First-principles data

We ran r2SCAN+rVV10 on the band of the antisymmetric Si-C stretch of CH3 bonded to Si (mixed with the Al-O stretch of OH bonded to two Al; rock of CH3 bonded to Si; 2 modes per cell) at the reacting site after the step O-H* + SiMe3(NMe2) → O-SiMe3* + HNMe2 on hydroxylated (0001) surface of α-Al₂O₃ at a bridging OH coverage of 15.3 nm⁻² (1.4 nm² supercell) (remark: such values missed their lab check in r2SCAN+rVV10; the product may have lower forms) and found that its intensity-weighted mean harmonic frequency is 659 cm⁻¹.